DFT results

* LaMn9Si4 (No. 140): r2SCAN meta-GGA La-5d N(EF) per eV per La atom 0.58, La-4f N(EF) per eV per La atom 0.084, Mn-3d N(EF) per eV per Mn atom 0.73, Si-3p N(EF) per eV per Si atom 0.21